DFT results

We ran r2SCAN meta-GGA on Al3Ag5La2 (P-4m2) and found that its Ag–Al nearest-neighbor distance is 2.54 Å, its distance between nearest aluminum atoms is 2.64 Å, its distance between nearest silver atoms is 2.77 Å and its La–Al nearest-neighbor distance is 3.33 Å.
When Zn5Ni6Fe (Cmmm) is calculated with r2SCAN meta-GGA, the mean net atomic charge of Fe from Bader analysis is 0.46 e, the mean net atomic charge of Ni from Bader analysis is -0.26 e and the mean net atomic charge of Zn from Bader analysis is 0.22 e.